Computed values

With DFT (r2SCAN), we obtain for a freestanding sheet of ordered W₀.₅Mo₀.₅Se₂ (biaxial in-plane strain ε = +0.8%) a CBM depth below vacuum of 3.98 eV.
With DFT (r2SCAN), we obtain for hexagonal Bi1 Na6 Sb1 (space group P-6m2) an electron effective mass m* of 0.08 mₑ.
Calculations on hexagonal manganese antimonide (biaxially strained by -2% in the (0001) plane) with DFT (PBE) yield a relative change in the (0001) interplanar spacing of 1.253 %.
With DFT (PBEsol), we obtain for hexagonal close-packed lithium (remark: without LO-TO splitting) a top zone-centre optical mode of 321 cm⁻¹.
Calculations on monoclinic tantalum niobium oxide (TaNbO₅) (space group P2₁/m) with DFT (PBE) yield an a of 3.870 angstrom, a b lattice parameter of 7.754 angstrom, a lattice constant c of 6.824 angstrom, a density ρ of 5.952 g/cm3, an average nearest-neighbour interatomic distance of 1.931 angstrom and a lattice angle β of the conventional cell of 105.4 deg.
Calculations on cubic calcium fluoride (CaF₂) (space group Fm-3m) (under biaxial strain of +2% in the (001) plane, other dimensions fixed) with DFT (PBEsol) yield an average nearest-neighbour interatomic distance of 2.381 angstrom, a shortest center-to-vertex distance in the Ca coordination polyhedron of 2.381 angstrom and a d_max from Ca to its first coordination shell of 2.381 angstrom.
With PET-OMAD-S (machine-learned potential), we obtain for GaAl3P4 (space group Cm) a cell volume per atom of 20.4 Å³ per atom.
Calculations on MgHgSe2 (space group R3m) (+2% biaxial strain in the (10-10) plane, other dimensions held) with HSE06@PBE yield a theoretical direct band gap of 1.007 eV.
Calculations on rhombohedral ordered LiTa₀.₅Nb₀.₅O₃ (space group R-3) (-1.2% [0001] uniaxial strain) with rSCAN (remark: doubtful) yield a hole conductivity effective mass (directional harmonic mean) of 1.695 mₑ.
With PBE+D3(BJ), we obtain for hexagonal tantalum molybdenum sulfide (TaMoS₄) (space group P-6m2) a bulk modulus of 61 GPa.
Calculations on Sc3InAl2N6 (space group P4mm) with AM05 (remark: doubtful) yield a hole conductivity effective mass (directional harmonic mean) of 0.348 mₑ.
Calculations on orthorhombic ordered W₀.₅Mo₀.₅ (space group Cmmm) (under biaxial strain of +2% in the (100) plane, other dimensions fixed) with PET-OMat-S (machine-learned potential) yield an E_strain of 24.21 meV atom⁻¹ and an average of the two in-plane principal stresses (tension taken as positive) of 11.59 GPa.
Calculations on cubic calcium disilicide (CaSi₂) (space group P4₁32) with rSCAN (remark: doubtful: it includes the strain energy of another functional's geometry) yield a formation energy per atom of -0.37 eV per atom. In experiments on CaSi2 (C12, R-3m), the formation enthalpy is -151 kJ/mol, or -0.522 eV/atom (298 K).
With hybrid DFT (HSE06), we obtain for rhombohedral sodium bismuth zirconium oxide (NaBiZr₂O₆) (space group R3) a theoretical Eg of 4.44 eV.
Calculations on Zn3S2Se (space group Cm) (-1.6% uniaxial strain along [100]) with PET-MAD-S 1.6 (machine-learned potential) yield an E_strain of 1.477 meV atom⁻¹ and a uniaxial normal stress (compression negative) of -1.401 GPa.
Calculations on orthorhombic Ge2 La3 N3 O4 (space group Immm) with DFT (PBE) yield a density ρ of 7.115 g/cm3, an average nearest-neighbour interatomic distance of 2.144 angstrom, an a of 3.795 angstrom, a b lattice parameter of 3.881 angstrom, a lattice constant c of 21.17 angstrom and a ⟨d⟩ from the Ge site to its 5 NNs of 1.925 angstrom.
Calculations on 6H-silicon carbide (space group P6₃mc) with DFT (PBE) yield a hole conductivity effective mass (directional harmonic mean) of 0.617 mₑ. In the lab, SiC (P63mc) shows a hole mass of 1 m_e (6H, single overall value).
Calculations on a freestanding sheet of antimony trisulfide (Sb₂S₃) with DFT (PBEsol) yield an IP of 5.37 eV.
With DFT (PBE), we obtain for A-site-ordered perovskite calcium copper titanate a formation energy per atom of -2.31 eV per atom.
With DFT (PBEsol), we obtain for Ta3GeSn2 (space group P3m1) (remark: doubtful: it includes the strain energy of another functional's geometry) a formation energy per atom of 0.40 eV per atom.
With EAM (force field), we obtain for rhombohedral intermetallic WNi (space group R-3m) (remark: doubtful: the cell is unstable against strain in DFT) a Voigt–Reuss–Hill shear modulus of 29.97 GPa, an E_VRH of 83.75 GPa, an elastic constant C11 of 220.5 GPa, an elastic constant C12 of 114.3 GPa, an elastic constant C13 of 80.48 GPa and an elastic constant C33 of 233.5 GPa.
Calculations on monoclinic zirconium tantalum silicide (ZrTaSi₂) (space group P2₁/m) with MS2 yield a DOS within ~0.2 eV of EF of 0.446 states/eV per atom.
Calculations on L11 PtPd (space group R-3m) (under 3 GPa) with DFT (PBEsol) yield an a of 2.740 angstrom, a lattice constant c of 13.48 angstrom, a density ρ of 17.14 g/cm3, an average nearest-neighbour interatomic distance of 2.740 angstrom and a ⟨d⟩ from the Pt site to its 12 NNs of 2.744 angstrom.
Calculations on Ba2PbSnO6 (space group P4/mmm) with DFT (r2SCAN) (remark: doubtful: it includes the strain energy of another functional's geometry) yield a formation energy per atom of -2.21 eV per atom.